Computed values

Calculations on a missing O atom (v(O)) in zirconium silicate [I41/amd] (charge +2, atom: Zr with 7 O at 2.01 to 2.29 Å, 2.3 Å from the defect) with PBEsol ΔSCF on r2SCAN geometries (remark: such values missed their lab check, which had only other elements) yield a core-level Zr 3d binding-energy shift (relative to the perfect crystal) of 0.74 eV. With RPBE//rev-vdW-DF2, we obtain for the C2H2_ads → CHC_ads + H_ads step on the Ru/Si-terminated surface of CsCl-type RuSi(110) an activation barrier from the adsorbed reactant of 1.27 eV and an energy of the transition state relative to the gas-phase reactant of 0.16 eV. Calculations on the first transition state in the aqueous cleavage of the Si-O bond of Si(CH3)3-OSiH3 (a cluster model of a low-k organosilicate) by OH⁻ (3 further explicit waters, etchant at 1 mol/L, associative path; at this point: Si-O forms) with B3LYP-D4/C-PCM yield a Si-O distance (bond to the leaving group) of 1.751 Å, a magnitude of the imaginary frequency of 112 cm-1, a Si-O distance (forming bond) of 2.422 Å and an angle between the forming bond and the bond to the leaving group of 180 degrees. With LDA on r2SCAN+rVV10 geometries, we obtain for a polar o-phase (Pca21) Hf0.5Zr0.5O2 (101) film with 8 layers of metal ions and vacuum on both sides (P_s along c, interleaved Hf and Zr atomic layers, nothing adsorbed) (remark: not checked against measurements; includes the effect of the field from its faces' net charge) an excess energy per surface area (mean of both faces, relative to the crystal) of 2.056 J/m² and an energy relative to the bulk monoclinic (P21/c) phase of 633.6 meV per cation. Calculations on Mo adatom on a free-standing InSe monolayer containing a single top-layer Se vacancy (at its adsorption site for approach from above) with r2SCAN+rVV10 (remark: this method missed its lab check) yield a height above the sheet's mid-plane of 2.84 Å. Calculations on an O atom (bonded to 2 In and 1 Ga; 2.76 Å from the defect) at an O vacancy holding one H (charge -1; as H on metal; the missing O was bonded to 2 In and 1 Ga; nearest metals Ga at 1.7 Å, In at 1.9 Å, Ga at 3.3 Å, Zn at 3.6 Å and In at 3.7 Å) in amorphous InGaZnO4 with a low mass density of 4.75 g cm⁻³ with HSE06 on r2SCAN geometries (remark: such values missed their lab check; a learned potential made the glass; it may ionize in a larger cell; metals trap two of the electrons, and in HSE06 such forms are almost never as stable as charge +1) yield a quadrupole coupling C_Q of ¹⁷O of 5.63 MHz. Calculations on dissociation of adsorbed HCN into CN* and H* on Si-terminated C54 TiSi2(111) with rev-vdW-DF2 (remark: this method missed its lab check) yield an activation barrier from the adsorbed reactant of 1.38 eV and an energy of the transition state relative to the gas-phase reactant of -0.31 eV. With DFT-r2SCAN, we obtain for an O atom (bonded to 3 In and 1 Zn; 3.24 Å from the defect) at interstitial H (charge -1; as a hydroxyl; nearest metals Ga at 2.4 Å, In at 2.5 Å, In at 2.6 Å, Zn at 2.7 Å and In at 3.0 Å) in amorphous 2:1:1 indium-gallium-zinc oxide (remark: not checked against measurements; a learned potential made the glass; it may ionize in a larger cell; metals trap two of the electrons, and in HSE06 such forms are almost never as stable as charge +1; without the cell's charged background, about 0.2 eV higher per unit of positive charge; with the core hole its sign may differ) an initial-state O 1s binding-energy shift (relative to its element's mean in the defect-free film) of -0.09 eV and an initial-state O 1s binding-energy shift (relative to the same atom without the defect) of -0.29 eV. With r2SCAN+rVV10, we obtain for Al substituting for Zr paired with an O vacancy at the 180° domain wall on (100) in polar orthorhombic (Pca2₁) ZrO2 (with the tetragonal pattern reversed and the polar layers in register, charge +1, defect at (0, 0, 0) and (-0.25, -0.25, 0.25) of the non-polar parent's cell, 3-fold O site, one defect per 51 Å² of wall, wall moving with oxygen crossing the cation plane) (remark: not checked against measurements; the wall slides freely from some places; uncorrected for its images' field, which can attract the wall) a highest overall climb for the wall to pass the defect (easier direction) of 0.838 eV and a highest overall climb for the wall to pass the defect (harder direction) of 0.998 eV. Calculations on initially clean RuAl(110) after adsorption of 16.0 F atoms per nm² (1.00 nm² surface cell) with r2SCAN+rVV10 (remark: a rebuilt layer, which a real surface needn't reach; r2SCAN+rVV10's magnetism here may be an artefact; this method missed its lab check on level shifts) yield a work function of 5.98 eV and a change in work function from the unmodified surface of 1.14 eV. With r2SCAN with spin–orbit coupling, we obtain for PdTl2 [I4/mcm] (relaxed using the r2SCAN functional) a mean Fermi velocity of 7.18 ×10⁵ m/s. With rev-vdW-DF2//r2SCAN+rVV10, we obtain for the reaction Si2H6(g) → Si2H5* + H* (dissociative adsorption) at the two atoms of one dimer (bare Si and bare Si) on clean Si(001)-2x1, one subsurface Ga just under the site (2.36 nm² surface cell) (remark: r2SCAN+rVV10 missed its lab check on barriers) an activation barrier (from the adsorbed state) of 0.17 eV, a transition-state energy (relative to the separated reactants) of -0.36 eV, a reverse barrier of 1.91 eV and an overall barrier (largest rise from any state to a later one) of 0.17 eV. Calculations on a free-standing 1.75 nm thick (0001) film of MoP [P-6m2] (11 atomic layers, both faces Mo-terminated, with 5.5 F atoms/nm² adsorbed in an ordered layer on the top face, 300 K, current along [11-20]) with RPBE on rescaled r2SCAN geometries (remark: not checked against measurements) yield a ballistic conductance per width of 12.5 G₀/nm, a ballistic conductance per cross-sectional area of 0.552 ×10¹⁵ S/m², a ratio to the bulk's ballistic conductance per area of 0.914, a ratio to the bulk's conductivity (at the same constant relaxation time) of 0.531 and a ratio to the clean film's ballistic conductance (along the same crystal direction) of 0.926. With r2SCAN+rVV10, we obtain for a short-circuited capacitor of tetragonal P4mm KNbO3(001) with Co-terminated CoAl(001) electrodes (thickness 17 cation planes, terminated by KO, CoAl in the CsCl structure strained to match the ferroelectric, abrupt junctions, single-domain state) (remark: not checked against measurements; carriers spilled into the film in r2SCAN+rVV10, so barriers and fields reflect a pinned band edge, not the interface) an out-of-plane zero-field polarization of the structure in the film's middle of 27.3 μC/cm². With r2SCAN+rVV10, we obtain for Si-doped wurtzite AlN with Si on 12.5% of cation sites and charge-compensating vacancies on 4.17% of cation sites (zero stress, one Al40Si6N48 SQS supercell, best unconstrained minimum-energy path found for switching 48 f.u.) (remark: not checked against measurements) a switching barrier of 82.3 meV per formula unit. With r2SCAN+rVV10//rev-vdW-DF2, we obtain for TaCl2* dissociation to TaCl* + Cl* over ε-TaN(10-11) with N termination (remark: this method puts whole depositions too far uphill) a reaction energy (each species adsorbed separately) of -0.28 eV. With r2SCAN-D4/SMD//B3LYP-D4 with no outer waters, we obtain for the aqueous conversion of [Hf(NH2O)(OH)(H2O)5]²⁺ (distorted dodecahedral, singlet, ligand bound by 1 O on N and 1 amine N) to [Hf(NH2OH)(OH)2(H2O)3]²⁺ (octahedral, singlet, ligand bound by 1 O on N, protonated at amine N) (balanced by liquid water; ligand, in any protonation state: hydroxylamine) (remark: not checked against measurements) a standard Gibbs energy change at 25 °C of 1.1 kJ/mol. With harmonic transition-state theory on r2SCAN+rVV10//rev-vdW-DF2, we obtain for Rh(acac)3* → Rh(CH3C(O)CHC(CH2)O)(acac)2* + H* on Rh(111) (acac: acetylacetonate) (remark: the same calculation in rev-vdW-DF2 missed its lab check on barriers; the slab's lower magnetic state isn't used) a log10 of the forward rate constant in s⁻¹ (200 °C) of 10.7, a log10 of the forward rate constant in s⁻¹ (300 °C) of 11.1, a log10 of the forward rate constant in s⁻¹ (400 °C) of 11.4, a log10 of the backward rate constant in s⁻¹ (300 °C, per site at unit coverages) of -2.7 and a log10 of the reaction probability per collision from the gas (300 °C) of 0.0. Calculations on a substitutional Si impurity at the N site (Si(N)) in wurtzite gallium nitride [P63mc] (spin-1/2 center with charge 0 and roughly C1 symmetry) with r2SCAN on HSE06 geometries yield a net spin on all the Ga atoms of 0.23 electrons, a net spin on all the N atoms of 0.39 electrons and a net spin on all the Si atoms of 0.39 electrons. Calculations on the Pt(111)/w-Al0.67Sc0.33N(0001)/Pt(111) capacitor in short circuit (8 cation planes thick, ordered alloy with zigzag chains of the rarer cation, fcc Pt strained to fit the film, abrupt single-domain model, with Si in place of all the outermost cations at its top interface, at the bottom electrode) with PBEsol on r2SCAN+rVV10 geometries (remark: the same calculation in r2SCAN+rVV10 missed its lab check; an electrode reconstructed; includes any change in the interface's bonding) yield a change in the electron barrier on polarization switching (pointing away from the electrode minus toward it) of -0.37 eV. Calculations on the etch step *RuOCl2 + *Cl → RuOCl3(g) (the Ru is an adatom, and takes Cl from the terrace) on Ru(0001) with a terrace Cl density of 6.0 per nm² (1.01 nm² surface cell) with transition-state theory on RPBE//r2SCAN+rVV10 (remark: not checked against measurements; a structure isn't fully relaxed; its electronic state is in doubt; the products lie above the transition state) yield a log10 of the rate constant of crossing the barrier in s⁻¹ (25 °C) of 10.0, a log10 of the rate constant of crossing the barrier in s⁻¹ (250 °C) of 11.2 and a log10 of the rate constant of crossing the barrier in s⁻¹ (600 °C) of 11.8. Calculations on the step in which adsorbed CH3CO and adsorbed O react to give adsorbed CH2CO and adsorbed OH on Ni(111) with harmonic transition-state theory on rev-vdW-DF2 (remark: this method missed its lab check on barriers; the barrier may be too low, as DFT didn't follow the whole path) yield a log10 of the forward rate constant in s⁻¹ (200 °C, per site at unit coverages) of 1.3, a log10 of the forward rate constant in s⁻¹ (300 °C, per site at unit coverages) of 3.2, a log10 of the forward rate constant in s⁻¹ (400 °C, per site at unit coverages) of 4.6 and a log10 of the backward rate constant in s⁻¹ (300 °C, per site at unit coverages) of 6.8. Calculations on gaseous WCl2Br⁺ (triplet, cation of: bromodichlorotungsten) with B2GP-PLYP-D3(BJ)//ωB97X-D3(BJ) (remark: the singlet is spin-contaminated, so the true gap may differ much; a ground state's spin is unsure) yield an electronic energy of the singlet relative to the triplet of 0.07 eV. Calculations on an O atom (bonded to C, and to Ir of the surface) of intact adsorbed HCOOH on bare (111)-oriented iridium surface (coverage = 0.98/nm2) with RPBE ΔSCF on r2SCAN+rVV10 geometries (remark: not checked against measurements) yield a core-level O 1s binding-energy shift (relative to O bonded to C in gaseous HCOOH, after adding the adsorbate-free surface's work function) of -1.28 eV. Calculations on the gas-phase reaction In(NEtMe)3 + H2S → In(NEtMe)2(SH) + HNEtMe with CCSD(T)//PBE0-D3(BJ) (remark: not checked against measurements) yield a reaction enthalpy at 298 K of -81.8 kJ/mol. Calculations on the gas-phase reaction BiMeCl2 → BiCl2 + Me with a collision-limit estimate on CCSD(T)//PBE0-D3(BJ) (remark: not checked against measurements) yield a log10 of an upper bound on the high-pressure rate constant in s⁻¹ (200 °C) of -5.5, a log10 of an upper bound on the high-pressure rate constant in s⁻¹ (300 °C) of -1.4 and a log10 of an upper bound on the high-pressure rate constant in s⁻¹ (400 °C) of 1.4. Calculations on adsorbed NHNH on Pt(111) with detailed balance with unit sticking on RPBE//rev-vdW-DF2 (remark: the same calculation in rev-vdW-DF2 missed its lab check on binding energies) yield a log10 of the desorption rate constant in s⁻¹ (200 °C) of 11.5, a log10 of the desorption rate constant in s⁻¹ (300 °C) of 12.5 and a log10 of the desorption rate constant in s⁻¹ (400 °C) of 13.2. With HISS, we obtain for oxygen vacancy in amorphous indium–gallium–zinc oxide (In:Ga:Zn atomic ratio 1:4:1) (structure 8, 174 atoms per cell, E_F = E_C, μ = ½E(O2)) (remark: a learned potential made the glass; not checked against measurements) a lowest formation energy plus long-range migration barrier (charge +2) of 5.42 eV. With r2SCAN with semicore states, we obtain for an O atom (bonded to 3 In and 1 Ga at 1.88 to 2.26 Å) in amorphous indium gallium oxide with an atomic In:Ga ratio of 2:1 (non-defective cell, melt-quench realization 2) (remark: such values missed their lab check; a learned potential made the glass) a quadrupole coupling C_Q of ¹⁷O of -1.95 MHz. With rev-vdW-DF2, we obtain for the band of the O-H stretch of hydrogen-bonded OH bonded to two Al (the 4th highest in wavenumber of 4 such; one mode per cell) at the reacting site before the step O-H* + O-MoF5* → (O)2MoF4* + HF (earlier: MoF6 binds at O-H and loses F as HF) on OH-terminated α-Al2O3(0001) with 15.3 bridging OH nm⁻² (cell area 1.4 nm²) a mean length of the stretching bonds of 0.985 Å. Calculations on SnO2 (P42/mnm) with P on 6.25% of the Sn sites (1.7×10²¹ cm⁻³) (periodic array of neutral dopants, at the undoped r2SCAN lattice, no spin-orbit coupling) with LAK on r2SCAN geometries (remark: not checked against measurements; the Fermi level is uncertain) yield a Fermi level above the conduction band edge of 1.577 eV. With scalar-relativistic LDA, we obtain for the isolated neutral B–Kr diatomic system (pair energy minus the sum of the isolated-atom energies, lowest state found) (remark: not checked against measurements) an interaction energy (0.125 Å apart) of 8565.8 eV, an interaction energy (0.15 Å apart) of 6179.9 eV, an interaction energy (0.2 Å apart) of 3546.8 eV, an interaction energy (0.25 Å apart) of 2262.4 eV, an interaction energy (0.3 Å apart) of 1555.3 eV and an interaction energy (0.35 Å apart) of 1099.3 eV.